Calculated properties

With RPBE, we obtain for AsH3 on the unpassivated, Ti-terminated (111) surface of TiN (molecular adsorption, coverage 1.08 nm⁻²) (remark: the slab's magnetism is unchecked; at best metastable, as a reacted form is lower in r2SCAN+rVV10) a shortest bond length between an As atom of the adsorbate and an Ti atom of the surface of 2.67 Å.